Simulation summary

Q: What does HSE06 on r2SCAN geometries give for an O atom (bonded to 3 In and 1 Zn; 3.25 Å from the defect) at interstitial H (charge -1; as H on metal; nearest metals Zn at 1.7 Å, In at 2.2 Å, In at 2.4 Å, Zn at 3.1 Å and In at 3.1 Å) in In-Zn-O in the amorphous phase (In:Zn at. ratio 5:1) (remark: such values missed their lab check; a learned potential made the glass; usually not the lowest form at this charge; includes a lasting rearrangement of the glass)?
A: The oxygen-17 quadrupolar coupling C_Q is -1.23 MHz.

Q: What does LAK on r2SCAN geometries give for an O atom (bonded to 2 In and 1 Ga; 3.64 Å from the defect) at interstitial H (charge +1; as a hydroxyl; nearest metals In at 2.4 Å, In at 2.6 Å, Ga at 2.8 Å, In at 2.8 Å and In at 3.0 Å) in In-Ga-O in the amorphous phase (In:Ga at. ratio 3:1) (remark: such values missed their lab check; a learned potential made the glass; includes a lasting rearrangement of the glass)?
A: The oxygen-17 quadrupolar coupling C_Q is 4.90 MHz.

Task: estimate the HSE06 on r2SCAN geometries result for an O atom (bonded to 1 Ga and 3 Zn; to 1 Ga and 2 Zn without the defect; 3.01 Å from the defect) at interstitial H (charge -1; as a hydroxyl; nearest metals Zn at 2.4 Å, Zn at 2.4 Å, Zn at 2.7 Å, Zn at 2.9 Å and Ga at 3.3 Å) in Ga-Zn-O in the amorphous phase (Ga:Zn at. ratio 1:2) (remark: such values missed their lab check; a learned potential made the glass; metals trap two of the electrons, and in HSE06 such forms are almost never as stable as charge +1; includes a lasting rearrangement of the glass).
Answer: oxygen-17 quadrupolar coupling C_Q 3.34 MHz

Task: estimate the LAK on r2SCAN geometries result for an O atom (bonded to 4 In; to 3 In without the defect; 2.94 Å from the defect) at interstitial H (charge -1; as H on metal; nearest metals In at 1.8 Å, In at 2.1 Å, In at 3.1 Å, Ga at 3.3 Å and Ga at 3.3 Å) in In-Ga-O in the amorphous phase (In:Ga at. ratio 1:1) (remark: such values missed their lab check; a learned potential made the glass; usually not the lowest form at this charge; includes a lasting rearrangement of the glass).
Answer: oxygen-17 quadrupolar coupling C_Q -3.89 MHz

Q: What does LAK on r2SCAN geometries give for an O atom (bonded to 2 In and 2 Ga; 3.11 Å from the defect) at an O vacancy (charge 0; the missing O was bonded to 2 Ga and 1 Zn; nearest metals Ga at 1.6 Å, Ga at 1.7 Å, Zn at 2.7 Å, Ga at 3.4 Å and Zn at 3.5 Å) in In-Ga-Zn oxide (amorphous, 2:3:1 metal atomic ratio) (remark: such values missed their lab check; a learned potential made the glass)?
A: The oxygen-17 quadrupolar coupling C_Q is 3.55 MHz.

Q: What does LAK on r2SCAN geometries give for an O atom (bonded to 1 In and 3 Zn; to 4 Zn without the defect; 3.75 Å from the defect) at interstitial H (charge +1; as a hydroxyl; nearest metals In at 2.5 Å, Zn at 2.5 Å, Zn at 2.6 Å, Zn at 2.8 Å and Zn at 2.8 Å) in amorphous In-Zn oxide (In:Zn = 1:5) (remark: such values missed their lab check; a learned potential made the glass; includes a lasting rearrangement of the glass)?
A: The oxygen-17 quadrupolar coupling C_Q is -1.77 MHz.

Q: What does DFT (r2SCAN) give for an O atom (bonded to 1 In, 1 Ga and 2 Zn at 1.89 to 2.18 Å) in In-Ga-Zn oxide (amorphous, 2:1:3 metal atomic ratio) (defect-free quenched configuration #4) (remark: such values missed their lab check; a learned potential made the glass)?
A: The oxygen-17 quadrupolar coupling C_Q is -2.78 MHz and the electric-field-gradient (EFG) asymmetry η is 0.17.

Q: What does HSE06 on r2SCAN geometries give for an O atom (bonded to 3 Ga and 1 Zn; 2.46 Å from the defect) at an O vacancy (charge 0; the missing O was bonded to 1 In, 1 Ga and 1 Zn; nearest metals Ga at 1.5 Å, In at 1.6 Å, Zn at 2.2 Å, Ga at 3.3 Å and Ga at 3.6 Å) in In-Ga-Zn oxide (amorphous, 1:4:1 metal atomic ratio) (remark: such values missed their lab check; a learned potential made the glass; the sign means little, as η is near 1)?
A: The oxygen-17 quadrupolar coupling C_Q is -2.52 MHz.

Task: estimate the LAK on r2SCAN geometries result for an O atom (bonded to 2 Ga and 1 Zn; 2.69 Å from the defect) at an O vacancy holding one H (charge +1; as H on metal; the missing O was bonded to 3 Ga; nearest metals Ga at 1.9 Å, Ga at 2.4 Å, Ga at 2.8 Å, Zn at 2.9 Å and Zn at 3.4 Å) in Ga-Zn-O in the amorphous phase (Ga:Zn at. ratio 1:1) (remark: such values missed their lab check; a learned potential made the glass).
Answer: oxygen-17 quadrupolar coupling C_Q 6.15 MHz

Task: estimate the HSE06 on r2SCAN geometries result for an O atom (bonded to 3 Ga; 3.47 Å from the defect) at an O vacancy holding two H (charge 0; as two H on metals; the missing O was bonded to 2 Ga and 1 Zn; nearest metals Ga at 1.7 Å, Ga at 1.9 Å, Zn at 2.0 Å, Ga at 3.0 Å and Ga at 3.2 Å) in amorphous Ga-Zn oxide (Ga:Zn = 5:1) (remark: such values missed their lab check; a learned potential made the glass).
Answer: oxygen-17 quadrupolar coupling C_Q 5.07 MHz

Q: What does LAK on r2SCAN geometries give for an O atom (bonded to 2 In and 2 Zn; 3.11 Å from the defect) at interstitial H (charge -1; as a hydroxyl; nearest metals Zn at 2.4 Å, Zn at 2.4 Å, Zn at 2.5 Å, Zn at 2.8 Å and In at 2.9 Å) in In-Ga-Zn oxide (amorphous, 1:1:2 metal atomic ratio) (remark: such values missed their lab check; a learned potential made the glass; it may ionize in a larger cell; metals trap two of the electrons, and in HSE06 such forms are almost never as stable as charge +1; includes a lasting rearrangement of the glass)?
A: The oxygen-17 quadrupolar coupling C_Q is 1.89 MHz.

Q: What does LAK on r2SCAN geometries give for an O atom (bonded to 1 In and 2 Ga; 3.37 Å from the defect) at interstitial H (charge +1; as a hydroxyl; nearest metals Ga at 2.4 Å, Ga at 2.5 Å, Ga at 2.6 Å, In at 2.8 Å and Ga at 2.8 Å) in In-Ga-O in the amorphous phase (In:Ga at. ratio 1:5) (remark: such values missed their lab check; a learned potential made the glass)?
A: The oxygen-17 quadrupolar coupling C_Q is -4.52 MHz.

Task: estimate the LAK on r2SCAN geometries result for an O atom (bonded to 1 In, 1 Ga and 2 Zn; 3.51 Å from the defect) at interstitial H (charge +1; as a hydroxyl; nearest metals Zn at 2.3 Å, Zn at 2.4 Å, Zn at 2.8 Å, Zn at 2.9 Å and In at 2.9 Å) in In-Ga-Zn oxide (amorphous, 1:3:6 metal atomic ratio) (remark: such values missed their lab check; a learned potential made the glass).
Answer: oxygen-17 quadrupolar coupling C_Q 1.78 MHz

Q: What does LAK on r2SCAN geometries give for an O atom (bonded to 3 Ga and 1 Zn; 3.81 Å from the defect) at an O vacancy holding two H (charge +2; as one H on metal and a hydroxyl; the missing O was bonded to 2 Ga and 2 Zn; nearest metals Ga at 1.7 Å, Ga at 2.3 Å, Zn at 2.4 Å, Zn at 2.5 Å and Ga at 3.5 Å) in Ga-Zn-O in the amorphous phase (Ga:Zn at. ratio 2:1) (remark: such values missed their lab check; a learned potential made the glass)?
A: The oxygen-17 quadrupolar coupling C_Q is 3.74 MHz.

Q: What does LAK on r2SCAN geometries give for an O atom (bonded to 1 In, 1 Ga and 2 Zn; 3.80 Å from the defect) at an O vacancy (charge +2; the missing O was bonded to 3 Ga; nearest metals Ga at 1.6 Å, Ga at 2.1 Å, Ga at 2.7 Å, Ga at 2.7 Å and In at 3.2 Å) in amorphous InGaZnO₄ generated with a cooling rate of 3 K/ps (remark: such values missed their lab check; a learned potential made the glass; includes a lasting rearrangement of the glass)?
A: The oxygen-17 quadrupolar coupling C_Q is -2.97 MHz.

Task: estimate the HSE06 on r2SCAN geometries result for an O atom (bonded to 3 In and 1 Ga; 3.92 Å from the defect) at interstitial H (charge -1; as a hydroxyl; nearest metals Ga at 2.4 Å, In at 2.6 Å, In at 2.7 Å, In at 2.7 Å and In at 3.2 Å) in In-Ga-Zn oxide (amorphous, 10:1:1 metal atomic ratio) (remark: such values missed their lab check; a learned potential made the glass; metals trap two of the electrons, and in HSE06 such forms are almost never as stable as charge +1; includes a lasting rearrangement of the glass).
Answer: oxygen-17 quadrupolar coupling C_Q -2.82 MHz

Q: What does DFT (r2SCAN) give for an O atom (bonded to 1 In and 2 Ga; 2.92 Å from the defect) at interstitial H (charge -1; as a hydroxyl; nearest metals In at 2.4 Å, Ga at 2.5 Å, In at 2.5 Å, In at 2.6 Å and Zn at 2.7 Å) in In-Ga-Zn oxide (amorphous, 4:1:1 metal atomic ratio) (remark: such values missed their lab check; a learned potential made the glass; it may ionize in a larger cell; metals trap two of the electrons, and in HSE06 such forms are almost never as stable as charge +1; includes a lasting rearrangement of the glass)?
A: The oxygen-17 quadrupolar coupling C_Q is 4.68 MHz and the electric-field-gradient (EFG) asymmetry η is 0.43.

Q: What does HSE06 on r2SCAN geometries give for an O atom (bonded to 1 In and 2 Ga; 2.21 Å from the defect) at interstitial H (charge +1; as a hydroxyl; nearest metals Ga at 2.3 Å, Ga at 2.4 Å, In at 2.8 Å, Ga at 3.0 Å and Ga at 3.0 Å) in amorphous In-Ga oxide (In:Ga = 1:2) (remark: such values missed their lab check; a learned potential made the glass)?
A: The oxygen-17 quadrupolar coupling C_Q is 4.89 MHz.

Task: estimate the HSE06 on r2SCAN geometries result for an O atom (bonded to 4 In; 3.55 Å from the defect) at two interstitial H from a split H2 (charge 0; as one H on metal and a hydroxyl; the metals nearest to either H are Zn at 1.6 Å, Zn at 2.4 Å, In at 2.5 Å, Zn at 2.6 Å and In at 2.7 Å) in amorphous In-Zn oxide (In:Zn = 2:1) (remark: such values missed their lab check; a learned potential made the glass).
Answer: oxygen-17 quadrupolar coupling C_Q 3.52 MHz

Task: estimate the HSE06 on r2SCAN geometries result for an O atom (bonded to 1 In, 2 Ga and 1 Zn at 1.86 to 2.14 Å) in In-Ga-Zn oxide (amorphous, 2:1:1 metal atomic ratio) (defect-free quenched configuration #8) (remark: such values missed their lab check; a learned potential made the glass).
Answer: oxygen-17 quadrupolar coupling C_Q 2.78 MHz

Task: estimate the HSE06 on r2SCAN geometries result for an O atom (bonded to 4 In and 1 Zn at 2.14 to 2.51 Å) in amorphous In-Ga-Zn oxide (In:Ga:Zn = 5:1:3) (defect-free, quenched sample 6) (remark: such values missed their lab check; a learned potential made the glass).
Answer: oxygen-17 quadrupolar coupling C_Q 3.32 MHz

Task: estimate the HSE06 on r2SCAN geometries result for an O atom (bonded to 3 In and 1 Ga; 3.90 Å from the defect) at interstitial H (charge -1; as a hydroxyl; nearest metals In at 2.4 Å, In at 2.5 Å, In at 2.5 Å, In at 2.6 Å and Ga at 3.0 Å) in In-Ga-O in the amorphous phase (In:Ga at. ratio 2:1) (remark: such values missed their lab check; a learned potential made the glass; metals trap two of the electrons, and in HSE06 such forms are almost never as stable as charge +1; includes a lasting rearrangement of the glass).
Answer: oxygen-17 quadrupolar coupling C_Q -1.81 MHz

Task: estimate the DFT (r2SCAN) result for an O atom (bonded to 1 In and 3 Zn at 1.94 to 2.11 Å) in In-Zn-O in the amorphous phase (In:Zn at. ratio 1:3) (defect-free quenched configuration #6) (remark: such values missed their lab check; a learned potential made the glass).
Answer: oxygen-17 quadrupolar coupling C_Q 2.08 MHz and electric-field-gradient (EFG) asymmetry η 0.65

Task: estimate the HSE06 on r2SCAN geometries result for an O atom (bonded to 1 In, 1 Ga and 2 Zn at 1.88 to 2.22 Å) in In-Ga-Zn oxide (amorphous, 2:1:2 metal atomic ratio) (defect-free quenched configuration #6) (remark: such values missed their lab check; a learned potential made the glass).
Answer: oxygen-17 quadrupolar coupling C_Q -1.07 MHz